When Ga2BeO4 in I-42d is calculated with r²SCAN, the formation energy is -2.30 eV per atom.
When SrGaGe in P-6m2 is calculated with r²SCAN, the formation energy is -0.63 eV per atom.
When rhombohedral double perovskite TaScPb2O6 is calculated with r²SCAN, the formation energy is -2.60 eV per atom.
When NbCuLi2S4 in P31 is calculated with r²SCAN, the formation energy is -1.10 eV per atom.
When K2Ga2As2O7 in R-3m is calculated with r2SCAN+rVV10, the formation energy is -1.85 eV per atom.
When Pd2LuLi in Fm-3m is calculated with r²SCAN, the formation energy is -0.72 eV per atom.
We ran HSE on Li2CrO3 in Immm and found that its formation energy is -2.03 eV per atom.
When rutile-type TaO2 is calculated with optB86b-vdW, the formation energy is -2.75 eV per atom.